DFT results

At the rSCAN level, ScHgZnAl intermetallic (F-43m) shows an average volume per atom of 18.3 Å³ per atom. According to PET-OMAD-S (machine-learned potential), NaCu2PSe2S2 (Fmm2) has a bulk modulus B0 of 56 GPa. At the r²SCAN level, Ag2SiS3 (Cc) (pressurized to 8 GPa) (remark: without LO-TO splitting) shows a maximum zone-center phonon frequency (no LO-TO splitting) of 618 1/cm. According to PBEsol, the barium zinc oxide Ba2ZnO3 (Pnma) has a formation energy per atom of -2.28 eV per atom. At the r²SCAN level, CdB2O4 (Cccm) ([100] axis strained uniaxially by +0.8%) shows an average volume per atom of 9.4 Å³ per atom. According to PET-MAD-S 1.6 (machine-learned potential), the ruthenium boride RuB (Immm) has an average volume per atom of 10.2 Å³ per atom. At the PBEsol level, Ba2Ag intermetallic (P-3m1) (remark: without LO-TO splitting) shows a maximum zone-center phonon frequency (no LO-TO splitting) of 94 1/cm. At the PET-OMAD-S (machine-learned potential) level, PdIn2 intermetallic (Fm-3m) shows a bulk modulus B0 of 82 GPa.